Computed values

Within r²SCAN, the (11-20) surface of CaZrP2 (space group R3m) (9.4 Å film) is found to have an electron affinity of 3.87 eV.

Within PBEsol+DMFT, LaCoAs2 (space group P4/nmm) is found to have a largest lasting moment of a d shell in the paramagnet of 0.393 μB, a largest instantaneous moment of a d shell of 1.466 μB and a mass enhancement of the quasiparticles of 1.506.

A neutral O vacancy (VO) (site 6 of 6) in RbMnO2 (space group P-1) (24-atom cell) was studied in HSE06 (remark: not the ground state; doubtful: a missing or small moment may come from starting with too little spin, or none), where its net spin moment of the cell equals 24 μB and its largest spin moment on one atom equals 4.002 μB.

Within LAK, Cs2Te3(100) surface (space group Immm) (8.8 Å film) is found to have an ionization energy of 3.48 eV.

Within HSE06, the (110) surface of Zr2PdGa (space group P4/mmm) (4.3 Å film) is found to have a work function of 3.75 eV.

Within r²SCAN, Sr8N4O (space group F-43m) is found to have a hole mass (harmonic mean over directions) of 0.716 m_e.

Ba2EuReO6 (space group Fm-3m) was studied in SevenNet-0 (machine-learned potential) (remark: not the ground state), where its formation energy equals -2.50 eV per atom.

Within r2SCAN+rVV10, TiTaO4(001) surface (space group P2/c) (7.5 Å film) is found to have a density of states within about 0.2 eV of the Fermi level of 0.296 states/eV per atom, a spin polarisation near the Fermi level of 98.91 % and a largest spin moment on one atom of 0.844 μB.

Within r2SCAN+D3(BJ), ScAgF4(010) surface (space group P21/c) (12.9 Å film) is found to have an electron affinity of 3.87 eV.

AcCuF6 (space group R-3m) was studied in r²SCAN, where its magnetic moment equals 0.25 μB per atom.

Within vdW-DF-C09, a Sc-on-Sn substitution (ScSn) in Sn2TiO4 (space group P42/mbc) (1 in 8) (remark: doubtful: it includes the strain energy of another functional's geometry) is found to have a substitution energy of -3.36 eV.

Within r2SCAN+rVV10, an I-on-S substitution (IS) (next to 3 Mo) in TaMoS4 (space group P-6m2) (1 in 16) is found to have a density of states within about 0.4 eV of the Fermi level of 0.377 states/eV per atom.

Y3NiGa3Sn2(10-10) surface (space group P-62m) (6.2 Å film) was studied in HSE03, where its density of states within about 0.2 eV of the Fermi level equals 0.460 states/eV per atom.

The (110) surface of Nb8Pt (space group I4/mmm) (13.7 Å film) was studied in PBEsol, where its surface energy equals 2.74 J/m².

Within PBEsol, Y5Ir4Ni (space group P4/mmm) is found to have a computed band gap of 0.00 eV.

The (010) surface of In3Al2P5 (space group C2/m) (7.5 Å film) was studied in r2SCAN+SOC, where its work function equals 4.90 eV.

Within PET-MAD-S 1.6 (machine-learned potential), a neutral Ta antisite on the Hf site (TaHf) in HfTa5C6 (space group P-3m1) (48-atom cell, from the pure elements) is found to have a formation energy of 0.93 eV.

Within r²SCAN, a 2D sheet of ordered PdSe0.5S1.5 (space group Pc) (3 layers) is found to have a computed band gap of 0.31 eV.

ZrIrGa5 (space group P4/mmm) was studied in LDA, where its density of states within about 0.4 eV of the Fermi level equals 0.367 states/eV per atom.

A neutral Pt antisite on the Rh site (PtRh) in Y5Rh2Pt (space group Fmmm) (32-atom cell, from the pure elements) was studied in r2SCAN+rVV10, where its formation energy equals -0.89 eV.

Within LDA, a neutral Sn antisite on the Cl site (SnCl) in rubidium tin trichloride (RbSnCl3) (space group R-3) (30-atom cell, from the pure elements) (remark: doubtful: it includes the strain energy of another functional's geometry) is found to have a formation energy of 4.81 eV.

YAsSe(010) surface (space group Pnma) (5.8 Å film) was studied in mTASK, where its computed band gap equals 0.00 eV.

AgGe2AsP2 (space group Cc) was studied in r²SCAN, where its formation energy equals 0.01 eV per atom.

A Ge-on-Al substitution (GeAl) (next to 6 Ag, 7 Al and 1 Y) in YAg5Al7 (space group C2) (1 in 14) was studied in r²SCAN, where its lattice constant a equals 10.81 Å, its lattice constant b equals 8.902 Å, its lattice constant c equals 5.508 Å, its mean distance from the doped site to its 14 nearest neighbours equals 3.086 Å and its change in volume per atom equals 0.485 %.